Simulation summary

OZr₃, thin (101̄0)-oriented layer, roughly 8 Å in thickness, outermost O sites occupied by S
functional: DFT-PBEsol
calculated band gap: 0.00 eV

AsHfP (space group P4/nmm)
functional: DFT-PBEsol
formation energy: -0.91 eV per atom

Ba₄Bi₂CaN₂Sr (space group Cmmm)
functional: SevenNet-0 (machine-learned potential)
energy of mixing from Ba2SrNBi and Ba2CaNBi in the P4/mmm structure: -3.513 meV/atom

La₅Mg₆Sr (space group C2/m), neutral lanthanum vacancy (site 2 of 3), calculated in a cell of 24 atoms
functional: DFT-PBEsol
density of states within about 0.4 eV of the Fermi level: 1.132 states/eV per atom

GaLiO₄Zn₂ (space group I4̄2m), neutral zinc vacancy, 32-atom cell, chemical potentials of the pure elements
functional: DFT-r2SCAN
formation energy: 6.33 eV

CLaSc (space group Pmmn), (010) surface, 9.2 Å slab
functional: DFT-HSE06
calculated band gap: 0.00 eV

Ag₃Co₂CuSn₂ (space group R3̄m), neutral tin vacancy, 32-atom cell, chemical potentials of the pure elements
functional: vdW-DF-C09
remark: doubtful: it includes the strain energy of another functional's geometry
formation energy: 2.57 eV

Cd₂Cl₆Mg (space group C2/m)
functional: SevenNet-l3i5+D3(BJ) (machine-learned potential)
shear modulus (Hill average): 10.53 GPa
Young's modulus (Hill average): 27.06 GPa
Poisson's ratio (Hill average): 0.285